DFT results

| formula | space group | functional | remark | ΔH_f [eV/atom] |
|---|---|---|---|---|
| tetragonal Zr3Pd4Sb4 | I-42m, tetragonal | hybrid DFT (HSE06) | - | -0.96 |
| Zr4W | I4/m | GAM | - | 0.16 |
| tetragonal Mg2PbSiBi4 | I-4, tetragonal | r²SCAN+SOC | - | 0.05 |
| triclinic Ag2TaNb5O16 | P1, triclinic | vdW-DF2 | - | -2.77 |
| InCoCu2Sn8 | I4/mmm | optB86b-vdW | doubtful: it includes the strain energy of another functional's geometry | 0.04 |
| monoclinic Ca6S5Te | C2/m, monoclinic | DFT (PBEsol) | - | -2.09 |
| monoclinic Y2Hf2O7 | C2/m, monoclinic | hybrid DFT (HSE06) | - | -3.71 |
| TiNbSi2 | Pmc21 | DFT (PBEsol) | - | -0.76 |
| hexagonal Hf2SiN | P63/mmc, hexagonal | MACE-MPA-0 (machine-learned potential) | - | -1.15 |
| orthorhombic Sr4SbCl5 | Immm, orthorhombic | optB86b-vdW | doubtful: it includes the strain energy of another functional's geometry | -2.28 |
| orthorhombic Cs2ZnSi | Cmcm, orthorhombic | SCAN | - | -0.06 |
| tetragonal Zn5STe4 | I-4, tetragonal | DFT-LDA | - | -0.51 |
| HfIr2Zn | P4/mmm | DFT-LDA | - | -0.75 |
| Au2ZnSnTe4 | I-42m | BEEF-vdW | - | -0.16 |
| monoclinic Sr4ZnCdP2As2 | Pm, monoclinic | DFT-LDA | doubtful: it includes the strain energy of another functional's geometry | -0.87 |
| monoclinic SnGe5P6 | Cm, monoclinic | r²SCAN+D3(BJ) | - | 0.02 |
| orthorhombic CoAsTe | Pmn21, orthorhombic | DFT-LDA | - | -0.29 |
| RbYIn2Br6 | R3 | TM | doubtful: it includes the strain energy of another functional's geometry | -1.50 |
| trigonal Cd2Hg2STe3 | P3m1, trigonal | hybrid DFT (HSE06) | - | -0.41 |
| orthorhombic Cu2CdHfS2Se2 | Fmm2, orthorhombic | DFT (PBEsol) | - | -0.65 |
| In3B2As4Sb | R3m | PBEsol+D3(BJ)-ATM | - | 0.32 |
| triclinic KSnS3 | P-1, triclinic | r²SCAN+D3(BJ) | - | -0.90 |
| orthorhombic CsLiCu2Br4 | I222, orthorhombic | PET-OMAD-S (machine-learned potential) | - | -1.04 |
| orthorhombic La6Al3ZnCd2 | Cmmm, orthorhombic | DFT (r2SCAN) | - | -0.38 |